rhombohedral lithium metaniobate (R-3), with the lattice vectors of LiAsO3 by GGA-PBEsol (remark: doubtful) -> calculated smallest valence-to-conduction band gap at the same k-point 3.723 eV [lab value: unstrained LiNbO3 (R3c): smallest direct gap 4.3 eV (single crystal, 298 K, direct transition)]
tetragonal ZrSi5N8 (I-4) by GGA-PBE -> electron band mass 1.03 m_e